We ran r2SCAN+rVV10 on CsAsO2 (space group Cc) and found that its mass per unit volume is 4.46 g/cm³, its decomposition energy (negative if stable) is 56 meV per atom and its E_coh per atom is 4.00 eV atom⁻¹.
In experiments on PtSnS (orthorhombic), the density is 10.06 g/cm³ (X-ray density). We ran r2SCAN meta-GGA on PtSnS (space group Pca2_1) and found that its mass per unit volume is 9.82 g/cm³, its decomposition energy (negative if stable) is -106 meV per atom and its E_coh per atom is 4.63 eV atom⁻¹.